Calculated properties

When a bilayer of GaSe-type GaInTe2 (Te-Ga-In-Te from the bottom) sliding from AbbA BccB to AbbA CaaC stacking (sites labeled bottom to top, uppercase for anions and lowercase for cations) is calculated with r²SCAN+rVV10 (remark: not checked against measurements; the shear stress is rough), the peak interlayer shear stress (out of AbbA BccB stacking) is 290 MPa. When a 0°-aligned WS2 bilayer undergoing interlayer slip from AbA-BcB to AbA-CaC stacking (vertical pressure P_z = 1 GPa, site labels in bottom-up order, uppercase anions) is calculated with rev-vdW-DF2 (remark: not checked against measurements), the peak interlayer shear stress is 676 MPa. When a bilayer of GaSe-type GaInSe2 (Se-In-Ga-Se from the bottom) on ZrSe2 sliding from AbC AbbA to AbC BccB stacking (sites labeled bottom to top, uppercase for anions and lowercase for cations, strained to the same lattice parameter) is calculated with DFT (LDA) (remark: not checked against measurements), the peak interlayer shear stress (out of AbC AbbA stacking) is 449 MPa. When an antiparallel bilayer of SnS2 sliding from AbC AcB to AbC BaC stacking (at -2% biaxial strain, sites lettered from the bottom, anions in capitals) is calculated with optB86b-vdW (remark: not checked against measurements), the peak interlayer shear stress is 356 MPa.